| Compound | Symmetry | Case | Method | Result |
|---|---|---|---|---|
| AgIn3Sb2Te2 | P-4m2, tetragonal | - | r2SCAN+rVV10 | ρ 5.78 g/cm3; formation energy ΔEcp relative to the most competing phases 12 meV/atom; crystal binding energy relative to isolated atoms 2.95 eV per atom |
| MgCdGe2As4 | I-4, tetragonal | Ni_i | the study of a defect (r2SCAN+rVV10, against HSE06's band edges) | defect formation energy (DFE) with EF at the center of the band gap, under defect-favoring growth conditions 1.92 eV; energy to form the interstitial from its elemental reservoir at a mid-gap Fermi level 1.15 eV |
| TiNbO4 | Cmmm | - | DFT (r2SCAN) | highest magnetic moment on any atom 0.29 μB; magnetization 0.15 T; absolute value of the spin polarization at EF 72 %; energy gain of the FM state over the most stable alternative spin configuration 11 meV per magnetic atom |
| Ca2Rh3As3 | Immm, orthorhombic | - | r2SCAN, Reuss's bound at 300 K | bulk modulus in the Reuss approximation at T = 300 K from the r2SCAN meta-GGA 95.0 GPa |
| MgZrGa2 | P4/mmm, tetragonal | - | DFT (r2SCAN) | total magnetic moment per atom 0.00 μ_B/atom |
| magnesium metaborate | Pbcn, orthorhombic | - | DFT (r2SCAN) | volume per atom 9.7 Å^3/atom |
| MnCo2Al8 | Cmmm, orthorhombic | - | DFT (r2SCAN) | bulk modulus B0 94 GPa |
| α-PbO2-type germanium oxide | Pbcn, orthorhombic | - | DFT (r2SCAN) | hydrogenic donor binding energy 23.6 meV; donor Bohr radius 23.4 Å; effective static dielectric constant seen by a point charge 13.0 |